Calculations on Fe13Zn3 (Amm2) with r²SCAN yield a G of 53 GPa and an elastic modulus (E) of 143 GPa.

With r²SCAN, we obtain for monoclinic AsAuGe (C2, No. 5) a magnetization M of 0.0 μ_B/atom.

With HSE06, we obtain for rhombohedral Ge₄STe₃ (R3m, No. 160) a theoretical energy gap of 0.3 eV.

With an optimally tuned hybrid (PBE-based), we obtain for tetragonal HgRb₂SnTe₄ (I4̄2m, No. 121) a tuned short-range Fock exchange fraction α of 31.6 % and a spread of the WF selected for tuning of 3.11 Å².